Calculated properties

We ran r2SCAN on the (100) surface of LaCu2GaGe (P4/nmm) (6.3 Å film) and found that its E_surf is 1.4 J/m². When LiSrBi (100) (Pnma, #62) (12.1 Å thick layer) is calculated with HSEsol (remark: doubtful: it includes the strain energy of another functional's geometry), the E_surf is 0.8 J/m².